DFT results

crystal & symmetry & case & theory & remark & net spin moment of the cell [μB] & largest spin moment on one atom [μB] \\
\hline
Li2VAlO4 & P2/m & neutral V vacancy, 32-atom cell & GGA-PBE & - & 3 & 1.197 \\
ordered Ge$_{0.75}$Si$_{0.25}$O$_{2}$ & R$\bar{3}$, No. 148 & gallium-for-germanium substitution (GaGe), 1 in 6 & GGA-PBEsol & - & 0.933 & 0.071 \\
ordered ScTa$_{0.5}$Nb$_{0.5}$O$_{4}$ & P2, No. 3 & neutral missing scandium atom (VSc) (site 2 of 2), 24-atom cell & r²SCAN+D3(BJ) & - & 3 & 0.903 \\
ordered CuIn$_{0.5}$Al$_{0.5}$O$_{2}$ & R$\bar{3}$m, No. 166 & lead-for-indium substitution (PbIn), 1 in 4 & GGA-PBE & doubtful & 0.112 & 0.020 \\
HPbOBr & Pnma & neutral Pb-on-Br antisite, 32-atom cell & TPSS & - & 3 & 1.204 \\
ZrCoBi & F$\bar{4}$3m, No. 216 & iron-for-cobalt substitution (FeCo), 25% Fe & GGA-PBEsol & - & 1 & 1.166 \\
BN & P$\bar{6}$m2, No. 187 & sulfur-for-nitrogen substitution (SN) (site 2 of 2), 1 in 18 & r²SCAN+rVV10 & - & 1 & 0.099 \\
HfZr3O8 & I-42m & F substituting for O (next to 1 Hf and 1 Zr), 1 in 16 & GGA-PBE & doubtful: the moment doesn't fit the electron count, so bands are partly filled on this k-mesh & 0.556 & 0.086 \\
ScIn$_{3}$O$_{6}$ & R3, No. 146 & calcium-for-scandium substitution (CaSc), 1 in 4 & r²SCAN & - & 0.999 & 0.078 \\
MgZn$_{5}$S$_{4}$Te$_{2}$ & P3m1, No. 156 & neutral missing zinc atom (VZn) (site 5 of 5), 36-atom cell & GGA-PBE & doubtful & 0.239 & 0.036 \\
Cd$_{2}$PI & R3m, No. 160 & silicon-for-phosphorus substitution (SiP), 1 in 7 & DFT-LDA & doubtful & 0.000 & 0.000 \\
InN & - & mercury-for-indium substitution (HgIn), 1 in 18 & GGA-PBEsol & doubtful & 0.445 & 0.048 \\
MgO & P4$_{2}$/mnm, No. 136 & neutral missing magnesium atom (VMg), 32-atom cell & revPBE & - & 2 & 0.448 \\
ordered Zr$_{0.25}$Ti$_{0.75}$O$_{2}$ & Cm, No. 8 & neutral missing titanium atom (VTi) (site 3 of 3), 36-atom cell & PBEsol+U & - & 4 & 0.665 \\
ordered Ga$_{0.75}$Al$_{0.25}$As & P$\bar{4}$2m, No. 111 & iron-for-gallium substitution (FeGa) (site 2 of 2), under -1.2% of biaxial strain in the (001) plane, 1 in 12 & MS2 & - & 5 & 3.410 \\
fluorite CaF$_{2}$ & - & lanthanum-for-calcium substitution (LaCa), 1 in 8 & r²SCAN & doubtful & 1 & 0.187 \\